[DFT-r2SCAN] NiFeTa₂ (Amm2): Vzz(Fe) = 4.93 ×10²¹ V/m², η of the EFG at Fe = 0.49, Vzz(Ni) = 4.45 ×10²¹ V/m², η of the EFG at Ni = 0.42, absolute value of eQV_zz/h at the nickel nucleus = 17.4 MHz, highest Ni NQR frequency = 8.97 MHz
[DFT-r2SCAN] In₂AuPtLa (P4/nmm): Vzz(La) = 7.96 ×10²¹ V/m², η of the EFG at La = 0.00, absolute value of eQV_zz/h at the lanthanum nucleus = 39.7 MHz, highest La NQR frequency = 8.50 MHz
[DFT-r2SCAN] SrLa2Mg (Immm): Vzz(Sr) = 4.42 ×10²¹ V/m², η of the EFG at Sr = 0.59, absolute value of eQV_zz/h at the strontium nucleus = 32.6 MHz, highest Sr NQR frequency = 5.28 MHz, Vzz(La) = 12.2 ×10²¹ V/m², η of the EFG at La = 0.96
[DFT-r2SCAN] Gd₂SiO₅ (C2/c): Vzz(Si) = -1.32 ×10²¹ V/m², η of the EFG at Si = 0.89
[DFT-r2SCAN] PuTh₃Ba₄N₈ (R3̄m): Vzz(Th) = 44.3 ×10²¹ V/m², η of the EFG at Th = 0.09, absolute value of eQV_zz/h at the thorium nucleus = 3330 MHz, highest Th NQR frequency = 997 MHz
[DFT-r2SCAN] RhLaGe (P2₁/c): Vzz(Ge) = -10.7 ×10²¹ V/m², η of the EFG at Ge = 0.95, absolute value of eQV_zz/h at the germanium nucleus = 50.6 MHz, highest Ge NQR frequency = 7.78 MHz
[DFT-r2SCAN] Pt₃La₆Te (P2₁/m): Vzz(Te) = 4.17 ×10²¹ V/m², η of the EFG at Te = 0.21
[DFT-r2SCAN] Ga₂Ti₅As₂ (Cmce): Vzz(Ga) = 2.74 ×10²¹ V/m², η of the EFG at Ga = 0.35, absolute value of eQV_zz/h at the gallium nucleus = 11.3 MHz, highest Ga NQR frequency = 5.77 MHz, Vzz(As) = 4.11 ×10²¹ V/m², η of the EFG at As = 0.68
[DFT-r2SCAN] Pt₂NiMg₈ (Immm): Vzz(Ni) = 1.38 ×10²¹ V/m², η of the EFG at Ni = 0.34, absolute value of eQV_zz/h at the nickel nucleus = 5.40 MHz, highest Ni NQR frequency = 2.75 MHz
[DFT-r2SCAN] CdZnGa4S8 (P-4): Vzz(Cd) = 1.99 ×10²¹ V/m², η of the EFG at Cd = 0.00, Vzz(Zn) = 1.93 ×10²¹ V/m², η of the EFG at Zn = 0.00, absolute value of eQV_zz/h at the zinc nucleus = 5.70 MHz, highest Zn NQR frequency = 1.71 MHz
[DFT-r2SCAN] AlGa₂AgSc₄ (R3̄m): Vzz(Al) = -0.14 ×10²¹ V/m², η of the EFG at Al = 0.00, absolute value of eQV_zz/h at the aluminum nucleus = 0.490 MHz, highest Al NQR frequency = 0.147 MHz
[DFT-r2SCAN] Zr₅Sb₃N (P6₃/mcm): Vzz(Sb) = -15.6 ×10²¹ V/m², η of the EFG at Sb = 0.90, absolute value of eQV_zz/h at the antimony nucleus = 205 MHz, highest Sb NQR frequency = 55.1 MHz, Vzz(N) = -0.63 ×10²¹ V/m², η of the EFG at N = 0.00
[DFT-r2SCAN] Y3Pd3Ga2 (Cmcm): Vzz(Ga) = 5.84 ×10²¹ V/m², η of the EFG at Ga = 0.05, absolute value of eQV_zz/h at the gallium nucleus = 24.1 MHz, highest Ga NQR frequency = 12.1 MHz
[DFT-r2SCAN] MgSiB (R3m): Vzz(B) = 1.07 ×10²¹ V/m², η of the EFG at B = 0.00, absolute value of eQV_zz/h at the boron nucleus = 1.05 MHz, highest B NQR frequency = 0.526 MHz
[r2SCAN+rVV10] NbCsSe₃ (Cmc2₁): Vzz(Cs) = 3.15 ×10²¹ V/m², η of the EFG at Cs = 0.11, absolute value of eQV_zz/h at the cesium nucleus = 0.262 MHz, highest Cs NQR frequency = 0.056 MHz, Vzz(Nb) = -6.26 ×10²¹ V/m², η of the EFG at Nb = 0.17
[DFT-r2SCAN] NbAuSe₂ (P6₃/mmc): Vzz(Nb) = -6.03 ×10²¹ V/m², η of the EFG at Nb = 0.00, absolute value of eQV_zz/h at the niobium nucleus = 46.7 MHz, highest Nb NQR frequency = 7.78 MHz, Vzz(Se) = 12.2 ×10²¹ V/m², η of the EFG at Se = 0.00